Simulation summary

The manganese–scandium complex (Mn$_\text{Ga}$–Sc$_\text{Ga}$) in wurtzite gallium(III) nitride in No. 186 (charge 0, spin 2, about Cs symmetry, nucleus: Ga with 4 N at 1.94 to 1.95 Å, 3.13 Å from the atom with the most spin, mean of 2 alike) was studied in r2SCAN on HSE06 geometries, where its quadrupole coupling eQVzz/h of ⁶⁹Ga equals -2.69 MHz and its net spin on the atom (in its Voronoi cell) equals 0.011 electrons.
Within DD-PBE0 on HSE06 geometries, Ca on Ga's site next to Si on Ga's site in beta-Ga2O3 in C2/m (charge +1, spin 1/2, on the Ga site with 4 O at a mean 1.84 Å and the Ga site with 6 O at a mean 2.00 Å, about C1 symmetry, nucleus: Ga with 4 O at 1.81 to 1.91 Å, 1.91 Å from the atom with the most spin) is found to have a quadrupole coupling eQVzz/h of ⁶⁹Ga of 38.4 MHz and a net spin on the atom (in its Voronoi cell) of -0.005 electrons.